Formula	Space group	System	Method	Atomic volume [A^3/atom]
WRh4	I4/mmm	-	MS-B86bl	14.1
IrNTi2	#166	-	DFT-PBEsol	12.1
Cu2IrTi	#225	-	DFT-PBEsol	13.0
AgLiSi2Sr	#119	-	DFT-PBEsol	19.4
Fe5Ga2Ni	#139	(100) in-plane biaxial strain of -3%	DFT-r2SCAN	11.5
MgCd2Zn2Te5	R3m	-	DFT (LDA)	30.9
SSe3Zn4	#156	(0001) in-plane biaxial strain of -1%	DFT-r2SCAN	21.6
TiCr3	Immm	-	DFT-r2SCAN	12.4